Computed values

Calculations on V_O defect in amorphous InGaZnO4 with a low density of 5.24 g/cm³ (model 7 (168 atoms/cell)) with HISS + transition-state theory with r²SCAN prefactors (remark: a learned potential made the glass; not checked against measurements; corrected for the glass's own relaxation; a lower path may be missing) yield a log10 of the defect's diffusivity in cm²/s (at 100 °C, Fermi level at the conduction band minimum, with trapping at charge 0) of -30.5, a log10 of the defect's diffusivity in cm²/s (at 200 °C, Fermi level at the conduction band minimum, with trapping at charge 0) of -24.3, a log10 of the defect's diffusivity in cm²/s (at 300 °C, Fermi level at the conduction band minimum, with trapping at charge 0) of -20.2 and a log10 of the defect's diffusivity in cm²/s (at 400 °C, Fermi level at the conduction band minimum, with trapping at charge 0) of -17.3.
With HISS + transition-state theory with r²SCAN prefactors, we obtain for a-Ga-Zn-O (Ga:Zn = 1:5) containing an H_i defect (model 3 (150 atoms/cell)) (remark: a learned potential made the glass; the activation energy is too high, to judge by measurements) a log10 of the defect's diffusivity in cm²/s (charge +1, at 100 °C) of -17.0, a log10 of the defect's diffusivity in cm²/s (charge +1, at 200 °C) of -13.7, a log10 of the defect's diffusivity in cm²/s (charge +1, at 300 °C) of -11.5 and a log10 of the defect's diffusivity in cm²/s (charge +1, at 400 °C) of -10.0.
With HSE06 (relaxed in HSE06) + transition-state theory with r²SCAN prefactors, we obtain for oxygen vacancy in amorphous gallium–zinc oxide (Ga:Zn atomic ratio 1:1) (model 3 (162 atoms/cell)) (remark: a learned potential made the glass; not checked against measurements) a log10 of the defect's diffusivity in cm²/s (at 100 °C, Fermi level at the conduction band minimum, with trapping at charge 0) of -25.9, a log10 of the defect's diffusivity in cm²/s (at 200 °C, Fermi level at the conduction band minimum, with trapping at charge 0) of -20.2, a log10 of the defect's diffusivity in cm²/s (at 300 °C, Fermi level at the conduction band minimum, with trapping at charge 0) of -16.5 and a log10 of the defect's diffusivity in cm²/s (at 400 °C, Fermi level at the conduction band minimum, with trapping at charge 0) of -14.0.
Calculations on a-In-Zn-O (In:Zn = 1:5) containing an H_i defect (average over samples) with DD-PBE0 + transition-state theory with r²SCAN prefactors (remark: a learned potential made the glass; the activation energy is too high, to judge by measurements) yield a log10 of the defect's diffusivity in cm²/s (at 100 °C, Fermi level at the conduction band minimum, with trapping at charge -1) of -16.8, a log10 of the defect's diffusivity in cm²/s (at 200 °C, Fermi level at the conduction band minimum, with trapping at charge -1) of -13.5, a log10 of the defect's diffusivity in cm²/s (at 300 °C, Fermi level at the conduction band minimum, with trapping at charge -1) of -11.5 and a log10 of the defect's diffusivity in cm²/s (at 400 °C, Fermi level at the conduction band minimum, with trapping at charge -1) of -10.0.
With HSE06 (relaxed in HSE06) + transition-state theory with r²SCAN prefactors, we obtain for amorphous indium gallium zinc oxide (In:Ga:Zn = 2:2:1 in atomic ratio) with interstitial hydrogen (model 6 (168 atoms/cell)) (remark: a learned potential made the glass; the activation energy is too high, to judge by measurements; corrected for the glass's own relaxation) a log10 of the defect's diffusivity in cm²/s (charge +1, at 100 °C) of -18.6, a log10 of the defect's diffusivity in cm²/s (charge +1, at 200 °C) of -14.9, a log10 of the defect's diffusivity in cm²/s (charge +1, at 300 °C) of -12.6 and a log10 of the defect's diffusivity in cm²/s (charge +1, at 400 °C) of -10.9.
Calculations on oxygen vacancy in amorphous indium–gallium–zinc oxide (In:Ga:Zn atomic ratio 3:1:1) (model 4 (168 atoms/cell)) with HSE06 (relaxed in HSE06) + transition-state theory with r²SCAN prefactors (remark: a learned potential made the glass; not checked against measurements) yield a log10 of the defect's diffusivity in cm²/s (at 100 °C, Fermi level at the conduction band minimum, with trapping at charge 0) of -17.8, a log10 of the defect's diffusivity in cm²/s (at 200 °C, Fermi level at the conduction band minimum, with trapping at charge 0) of -14.3, a log10 of the defect's diffusivity in cm²/s (at 300 °C, Fermi level at the conduction band minimum, with trapping at charge 0) of -12.1 and a log10 of the defect's diffusivity in cm²/s (at 400 °C, Fermi level at the conduction band minimum, with trapping at charge 0) of -10.5.
Calculations on amorphous indium gallium zinc oxide (In:Ga:Zn = 1:1:2 in atomic ratio) with interstitial hydrogen (average over samples) with DD-PBE0 + transition-state theory with r²SCAN prefactors (remark: a learned potential made the glass; the activation energy is too high, to judge by measurements) yield a log10 of the defect's diffusivity in cm²/s (charge +1, at 100 °C) of -18.0, a log10 of the defect's diffusivity in cm²/s (charge +1, at 200 °C) of -14.5, a log10 of the defect's diffusivity in cm²/s (charge +1, at 300 °C) of -12.2 and a log10 of the defect's diffusivity in cm²/s (charge +1, at 400 °C) of -10.7.
With r²SCAN + transition-state theory, we obtain for an O vacancy in amorphous In-Ga-Zn oxide (In:Ga:Zn = 2:1:1) (171-atom sample no. 5) (remark: a learned potential made the glass; not checked against measurements) a log10 of the defect's diffusivity in cm²/s (at 100 °C, Fermi level at the conduction band minimum, with trapping at charge 0) of -21.5, a log10 of the defect's diffusivity in cm²/s (at 200 °C, Fermi level at the conduction band minimum, with trapping at charge 0) of -17.4, a log10 of the defect's diffusivity in cm²/s (at 300 °C, Fermi level at the conduction band minimum, with trapping at charge 0) of -14.7 and a log10 of the defect's diffusivity in cm²/s (at 400 °C, Fermi level at the conduction band minimum, with trapping at charge 0) of -12.8.
With HISS + transition-state theory with r²SCAN prefactors, we obtain for oxygen vacancy in amorphous indium–gallium oxide (In:Ga atomic ratio 1:2) (model 3 (180 atoms/cell)) (remark: a learned potential made the glass; not checked against measurements; the highest saddle's energy is only estimated) a log10 of the defect's diffusivity in cm²/s (at 100 °C, Fermi level at the conduction band minimum, with trapping at charge 0) of -20.6, a log10 of the defect's diffusivity in cm²/s (at 200 °C, Fermi level at the conduction band minimum, with trapping at charge 0) of -16.4, a log10 of the defect's diffusivity in cm²/s (at 300 °C, Fermi level at the conduction band minimum, with trapping at charge 0) of -13.6 and a log10 of the defect's diffusivity in cm²/s (at 400 °C, Fermi level at the conduction band minimum, with trapping at charge 0) of -11.6.
Calculations on oxygen vacancy in amorphous gallium–zinc oxide (Ga:Zn atomic ratio 2:1) (model 8 (168 atoms/cell)) with DD-PBE0 + transition-state theory with r²SCAN prefactors (remark: a learned potential made the glass; not checked against measurements; corrected for the glass's own relaxation) yield a log10 of the defect's diffusivity in cm²/s (at 100 °C, Fermi level at the conduction band minimum, with trapping at charge 0) of -49.7, a log10 of the defect's diffusivity in cm²/s (at 200 °C, Fermi level at the conduction band minimum, with trapping at charge 0) of -39.4, a log10 of the defect's diffusivity in cm²/s (at 300 °C, Fermi level at the conduction band minimum, with trapping at charge 0) of -32.7 and a log10 of the defect's diffusivity in cm²/s (at 400 °C, Fermi level at the conduction band minimum, with trapping at charge 0) of -28.1.
With DD-PBE0 + transition-state theory with r²SCAN prefactors, we obtain for a-In-Zn-O (In:Zn = 1:2) containing an H_i defect (average over samples) (remark: a learned potential made the glass; the activation energy is too high, to judge by measurements) a log10 of the defect's diffusivity in cm²/s (charge +1, at 100 °C) of -18.0, a log10 of the defect's diffusivity in cm²/s (charge +1, at 200 °C) of -14.4, a log10 of the defect's diffusivity in cm²/s (charge +1, at 300 °C) of -12.0 and a log10 of the defect's diffusivity in cm²/s (charge +1, at 400 °C) of -10.4.
Calculations on H_i in a-Ga2O3 (model 1 (180 atoms/cell)) with HSE06 (relaxed in HSE06) + transition-state theory with r²SCAN prefactors (remark: a learned potential made the glass; the activation energy is too high, to judge by measurements) yield a log10 of the defect's diffusivity in cm²/s (charge +1, at 100 °C) of -19.9, a log10 of the defect's diffusivity in cm²/s (charge +1, at 200 °C) of -15.7, a log10 of the defect's diffusivity in cm²/s (charge +1, at 300 °C) of -13.0 and a log10 of the defect's diffusivity in cm²/s (charge +1, at 400 °C) of -11.1.